Compound & Space group & Method & Density of states at the Fermi level [per eV per atom] \\
\hline
intermetallic Rh$_5$Ir$_7$ & C2/m, No. 12 & DFT-r2SCAN & 1.06 \\